| Compound | System | Theory | Remark | Conduction band minimum minus the (+1/-1) transition level from the lowest formation energy over sites in each charge state (only the hydride included for -1) [eV] | Depth of the thermodynamic transition level ε(+1/-1) below the CBM, using the most stable site for each charge [eV] |
|---|---|---|---|---|---|
| hydrogen interstitial (H_i) in a-InGaZnO$_4$ quenched at a rate of 270 K/ps | S5 (168-atom structural model) | HSE06 (relaxed in HSE06) | a learned potential made the glass; not checked against measurements; the RPA puts such levels lower in energy | -0.59 | 0.07 |